Formula & Case & Functional & Result \\
\hline
monoclinic HfO2 (P21/c) alloyed with Ce at 6.25% of the metal sites & clamped to the polar phase's (001) plane at -3% biaxial strain, in its own lowest orientation, one quasi-random Hf30Ce2O64 cell & r²SCAN+rVV10 & mean Born effective charge of Ce 5.53 e; mean Born effective charge of Hf 5.19 e; mean Born effective charge of O -2.60 e \\
monoclinic ZrO2 (P21/c) alloyed with Ce at 12.5% of the metal sites & clamped to the polar phase's (001) plane at +2% biaxial strain, in its own lowest orientation, one quasi-random Zr28Ce4O64 cell & r²SCAN+rVV10 & mean Born effective charge of Ce 5.50 e; mean Born effective charge of Zr 5.35 e; mean Born effective charge of O -2.69 e \\